At the r²SCAN level, rhombohedral LuRbO₂ (R-3m) shows a hydrogenic donor binding energy of 66.18 meV, an orbit radius of a donor electron in the hydrogenic model of 7.8 Å and an ε_static (point-charge screening) of 14.0.